Simulation summary

Within r²SCAN+U, La2MgMnO6 (space group P21/c) is found to have a mean atomic volume of 11.7 Å3/atom.